{"formula": "Mg2NiAgSb2", "sg": "P-4m2", "xc": "PET-OMAD-S (machine-learned potential)", "elastic Debye temperature [K]": 288.1}
{"formula": "Pb4Te3S", "sg": "Pm-3m", "xc": "PBEsol", "elastic Debye temperature [K]": 192.8}
{"formula": "InGaN2", "sg": "P3m1", "xc": "PBEsol", "elastic Debye temperature [K]": 460.6}
{"formula": "MoTaW2", "sg": "P4/mmm", "xc": "PBEsol", "elastic Debye temperature [K]": 364.1}
{"formula": "CSiGe2", "sg": "P-4m2", "xc": "PBEsol", "elastic Debye temperature [K]": 520.1}
{"formula": "TiMo2Al", "sg": "P4/mmm", "xc": "PBEsol", "elastic Debye temperature [K]": 437.0}
{"formula": "Ti2CN", "sg": "P4/mmm", "case": "on the lattice of Zr2CN", "xc": "LDA", "elastic Debye temperature [K]": 672.2}
{"formula": "RuPtAgGa", "sg": "F-43m", "xc": "PBEsol", "elastic Debye temperature [K]": 258.2}
{"formula": "HgAlGaS4", "sg": "I-4", "xc": "PET-OMAD-S (machine-learned potential)", "elastic Debye temperature [K]": 266.4}
{"formula": "SrPbF4", "sg": "P4/mmm", "xc": "PET-OMAD-S (machine-learned potential)", "elastic Debye temperature [K]": 263.5}
{"formula": "NbRuSi", "sg": "F-43m", "xc": "r²SCAN", "elastic Debye temperature [K]": 362.6}
{"formula": "rhombohedral perovskite potassium niobate", "xc": "PBEsol", "elastic Debye temperature [K]": 449.8}
{"formula": "CuAu-ordered GaAlN2", "sg": "P-4m2", "xc": "PBEsol", "elastic Debye temperature [K]": 723.3}
{"formula": "ScGaAl2N4", "sg": "P-42m", "xc": "PBEsol", "elastic Debye temperature [K]": 643.1}
{"formula": "Sr2SeO", "sg": "P4/mmm", "xc": "PBEsol", "elastic Debye temperature [K]": 325.3}
{"formula": "Ga3P2N", "sg": "I-4m2", "xc": "PBEsol", "elastic Debye temperature [K]": 464.8}
{"formula": "gold (Au)", "xc": "r²SCAN", "elastic Debye temperature [K]": 129.4, "measured": "Debye temperature 170 K (fcc)"}
{"formula": "GeSi3", "sg": "P3m1", "xc": "PBEsol", "elastic Debye temperature [K]": 517.7}
{"formula": "HfNbCN", "sg": "P3m1", "xc": "PBEsol", "elastic Debye temperature [K]": 573.3}
{"formula": "SnSi3", "sg": "P3m1", "xc": "PBEsol", "elastic Debye temperature [K]": 389.4}
{"formula": "BeMgZnTe3", "sg": "P3m1", "xc": "PBEsol", "elastic Debye temperature [K]": 225.4}
{"formula": "bcc vanadium", "xc": "PBE", "elastic Debye temperature [K]": 364.0, "measured": "Debye temperature 382 K"}
{"formula": "defect chalcopyrite HgGa2S4", "sg": "I-4", "xc": "PBEsol", "elastic Debye temperature [K]": 252.0}
{"formula": "CsCl-type PdCa", "xc": "optB86b-vdW", "elastic Debye temperature [K]": 238.3}
{"formula": "SrMgSi", "sg": "P-6m2", "xc": "PBEsol", "elastic Debye temperature [K]": 319.4}
{"formula": "K3NaF4", "sg": "Pm-3m", "xc": "PBEsol", "elastic Debye temperature [K]": 355.4}
{"formula": "ZrTiGe", "sg": "R3m", "xc": "PBEsol", "elastic Debye temperature [K]": 290.3}
{"formula": "Ti2CuAl", "sg": "P4/mmm", "xc": "r²SCAN", "elastic Debye temperature [K]": 457.6}
{"formula": "Mo2AsP", "sg": "P-6m2", "xc": "r²SCAN", "elastic Debye temperature [K]": 533.3}
{"formula": "O3-NaTiO2", "sg": "R-3m", "xc": "PBEsol", "elastic Debye temperature [K]": 699.0}
{"formula": "beryllium tungstate (BeWO4)", "sg": "F-43m", "xc": "r²SCAN", "elastic Debye temperature [K]": 357.8}
{"formula": "Ti2RuAl", "sg": "P3m1", "xc": "PBEsol", "elastic Debye temperature [K]": 405.1}